Within PBEsol, Na2CaSnSTe3 in #8 ((100) plane strained biaxially by +1%) (remark: without LO-TO splitting) is found to have a top zone-centre optical mode of 311 cm^-1.

Cd2PbS2Te in P3m1 was studied in PBEsol, where its formation enthalpy equals -0.4 eV/atom.

Ti4GaSi in #97 was studied in MS2 (remark: doubtful: it includes the strain energy of another functional's geometry), where its formation enthalpy equals -0.5 eV/atom.

Within PET-OMat-S (machine-learned potential), LiCuGa2Se3S in #8 is found to have an atomic volume of 22 Å³/atom.

Within PBEsol, L12 PtPd3 ((001) plane strained biaxially by -2%) (remark: without LO-TO splitting) is found to have a top zone-centre optical mode of 234 cm^-1.

Within r2SCAN, SrMgS2O8 in #148 (remark: without LO-TO splitting) is found to have a top zone-centre optical mode of 1178 cm^-1.

Within LDA, AgRu2 in #140 is found to have an average DOS within approximately ±0.2 eV of the Fermi level of 1.183 states/eV per atom.

Within PET-OMat-S (machine-learned potential), Ca3La2 in R-3m (at 2 GPa) is found to have a lowest zone-center optical phonon frequency (negative if imaginary) of 33.47 cm^-1.

Within PBEsol, platinum diarsenide in #15 is found to have a m_e* of 0.12 m0.

Within SevenNet-l3i5 (machine-learned potential), ScAg2Si2 in #139 is found to have a bulk modulus of 101 GPa.

Sr3Sc2O6 in #139 was studied in WC, where its m_e* equals 1.31 m0.

Sc2CdGa in Fm-3m (on the lattice of Sc2ZnGa) was studied in PBEsol (remark: without LO-TO splitting), where its top zone-centre optical mode equals 254 cm^-1.

In the lab, unstrained ZrSiO4 (body-centred tetragonal, I41/amd) shows a band gap of 6.5 eV (approximate experimental value). zircon-type ZrSiO4 (+4.5% biaxial (110) strain at constant perpendicular cell length) was studied in HSE06, where its computed E_g equals 5.9 eV.

Au2AgCoIn2 in #115 was studied in r2SCAN (remark: not the ground state), where its formation enthalpy equals 0.0 eV/atom.

C4O6 in P21/c (at 2 GPa) was studied in r²SCAN+D3(BJ), where its lowest zone-center optical phonon frequency (negative if imaginary) equals -130.1 cm^-1.

Within rev-vdW-DF2, Ti2Ru in #139 is found to have an average DOS within approximately ±0.2 eV of the Fermi level of 1.000 states/eV per atom and an average electron speed at the Fermi level of 3.094 10⁵ m/s.

Within r2SCAN, In2Ga3AlP6 in #25 (constrained to the In2Ga3AlAs6 lattice) is found to have a computed minimum vertical band gap of 1.024 eV.

Al4GaP3Se3 in Pmm2 was studied in HSE06, where its formation enthalpy equals -0.8 eV/atom.

Within PET-OMat-S (machine-learned potential), LaIrGe in #187 is found to have a Hill shear modulus of 7.60 GPa, a modulus of elasticity (Hill average) of 22.18 GPa, a second-order elastic constant C11 of 146.0 GPa, a second-order elastic constant C12 of 142.9 GPa, a second-order elastic constant C13 of 67.33 GPa and a second-order elastic constant C33 of 84.28 GPa.

cadmium metatantalate in #12 was studied in r²SCAN+D3(BJ) (remark: without LO-TO splitting), where its top zone-centre optical mode equals 857 cm^-1.

WMoS3Se in P3m1 (at 4 GPa) was studied in r²SCAN+D3(BJ), where its atomic volume equals 17 Å³/atom.

RaInO6I in P312 was studied in LDA, where its orientationally averaged electronic relative permittivity ε_r,∞ equals 3.425 and its long-wavelength refractive index n_∞ averaged over polarisation directions equals 1.851.

Within PET-OMat-S (machine-learned potential), Ti6Nb2VZn3 in Cmmm (+1.2% biaxial strain in the (001) plane) is found to have a ΔE vs. the undeformed cell of 0.969 meV/atom and an average in-plane stress (tensile positive) of 0.784 GPa.

Within r2SCAN, Pt2Zn2Ga in #164 is found to have a (ρλ)_c of 11.88 10⁻¹⁶ Ω m².

Within r2SCAN, half-Heusler TiPdGe is found to have a direction-averaged hole mass m_h (harmonic mean) of 0.769 m0.

Within LDA, NbW3VC5 in #156 (remark: doubtful: it includes the strain energy of another functional's geometry) is found to have a formation enthalpy of -0.2 eV/atom.

Within PET-OMat-S (machine-learned potential), NbMo2Al9 in #69 is found to have a maximum phonon frequency at Γ (simulation cell) of 397.4 cm^-1.

Sc2HfO2 in #71 was studied in PBEsol, where its atomic volume equals 13 Å³/atom.

BePb3S2Te2 in #160 was studied in PBEsol (remark: doubtful), where its orientationally averaged electronic relative permittivity ε_r,∞ equals 11.12 and its long-wavelength refractive index n_∞ averaged over polarisation directions equals 3.334.

CaCuBiTe3 in #11 was studied in r2SCAN, where its lowest zone-center optical phonon frequency (negative if imaginary) equals 32.24 cm^-1.

Within PBEsol, VMoC2 in R3m (on the lattice of TiMoC2) is found to have an average DOS within approximately ±0.2 eV of the Fermi level of 0.529 states/eV per atom, an average electron speed at the Fermi level of 3.486 10⁵ m/s, an orientationally averaged unscreened plasma frequency of 4.202 eV, a ħω_p,ab of 3.852 eV, an intraband plasma energy for polarisation parallel to the c axis of 4.827 eV and an orientation-averaged ρλ product of 10.47 10⁻¹⁶ Ω m².

Within r²SCAN+D3(BJ)-ATM, LiTaSe3 in #161 (remark: doubtful: the cells may differ in a second way, such as a distortion that only some of them made, so their differences needn't come from the stated change) is found to have a lowest zone-center optical phonon frequency (negative if imaginary) of 60.26 cm^-1 and an orientationally averaged electronic relative permittivity ε_r,∞ of 15.07.